DFT results

Q: What does r²SCAN+U give for monoclinic AlLaSr₂O₅ (P2₁/m) (without spin polarization)?
A: The formation enthalpy is -3.42 eV atom⁻¹.

Task: estimate the r²SCAN+U result for rhombohedral ReFeMg₂O₆ (R3).
Answer: compression modulus 183 GPa

Task: estimate the DFT (r2SCAN) result for orthorhombic TiHf₂N₄ (Pnma).
Answer: formation enthalpy -1.76 eV atom⁻¹

Task: estimate the DFT (r2SCAN) result for tetragonal Ti₂Mn₂Ba₄O₁₁ (P4₂/mmc).
Answer: density 6.11 g/cc, ΔE vs. competing phases 52 meV per atom and atomization energy per atom 5.88 eV atom⁻¹

Task: estimate the DFT (r2SCAN) result for monoclinic In₃GdO₆ (Pc) (remark: the magnetic order is undecided).
Answer: maximum local magnetic moment 6.84 Bohr magnetons, spontaneous magnetization 0.00 T and lowest energy among non-FM spin configurations, referenced to FM -1 meV per magnetic atom

Task: estimate the G₀W₀@r²SCAN result for orthorhombic Li₂SiO₃ (Cmc2₁).
Answer: theoretical difference between the direct and fundamental G0W0 band gaps without excitonic effects 0.36 eV

Q: What does DFT (r2SCAN) give for orthorhombic MnHfSi (Pnma)?
A: The compression modulus is 138 GPa.

Q: What does DFT (r2SCAN) give for trigonal Mo₁₁P (P3̄m1)?
A: The formation enthalpy is -0.01 eV atom⁻¹.

Q: What does hybrid DFT (HSE06) give for AgHg3Si2OF13 (R3m)?
A: The theoretical direct gap E_g^dir is 1.94 eV and the theoretical band gap in the presence of spin-orbit coupling is 1.82 eV.

Task: estimate the DFT (r2SCAN) result for monoclinic NbAg₂SbO₆ (C2).
Answer: volume per atom 15.9 Å³/atom

Task: estimate the spin-polarised G₀W₀@r²SCAN (with PBEsol+U's spin-orbit coupling added) result for rock-salt CoO (Fm-3m) (start: r²SCAN).
Answer: E_g (r²SCAN+G₀W₀+SOC) 2.16 eV, CBM spin splitting (G0W0+SOC, r²SCAN starting point) 0.00 eV and E(lowest empty d) − E_CBM (G₀W₀/r²SCAN + SOC) 0.00 eV

Q: What does DFT (r2SCAN) give for V3W5Cu2 (Pbcm)?
A: The theoretical band gap is 0.00 eV.

Task: estimate the DFT (r2SCAN) result for monoclinic FeMnYO₄ (P2/m).
Answer: shear modulus μ 55 GPa and modulus of elasticity 147 GPa

Q: What does r²SCAN+U give for MgScGaO4 (Imma)?
A: The density is 4.32 g/cc.

Q: What does r²SCAN+U give for triclinic RuY₂LuGdBr₅ (P1) (remark: the magnetic order is undecided)?
A: The maximum local magnetic moment is 7.04 Bohr magnetons, the spontaneous magnetization is 0.14 T and the lowest energy among non-FM spin configurations, referenced to FM is -5 meV per magnetic atom.

Task: estimate the r²SCAN+U result for the (112̄4) surface plane of NiAs-type MnO.
Answer: surface energy per unit area 1.07 J/m²

Task: estimate the r²SCAN+rVV10 result for trigonal AlCu₃P₂ (P3m1).
Answer: formation enthalpy -0.27 eV atom⁻¹

Q: What does r²SCAN+rVV10 give for rhombohedral SnAl₂ZnO₆ (R3)?
A: The volume per atom is 9.8 Å³/atom.

Q: What does DFT (r2SCAN) give for triclinic InAg₃GeO₅ (P1̄)?
A: The theoretical band gap is 0.40 eV.

Task: estimate the DFT (r2SCAN) result for orthorhombic Mg₂Cu₂O₃ (Cmm2).
Answer: formation enthalpy -1.88 eV atom⁻¹

Task: estimate the DFT (r2SCAN) result for orthorhombic NbZrThSb (Cmcm).
Answer: magnetic moment 0.00 μB per atom

Q: What does DFT (r2SCAN) give for orthorhombic GaY₄N₅ (Pmn2₁)?
A: The magnetic moment is 0.00 μB per atom.

Q: What does DFT (r2SCAN) give for orthorhombic CaCSbF (Immm)?
A: The volume per atom is 19.6 Å³/atom.

Q: What does DFT (r2SCAN) give for Nb4Fe5Ge3 (C2/m)?
A: The maximum local magnetic moment is 2.61 Bohr magnetons, the spontaneous magnetization is 0.00 T, the absolute spin polarisation at the Fermi level is 0.00 % and the lowest energy among non-FM spin configurations, referenced to FM is -13 meV per magnetic atom.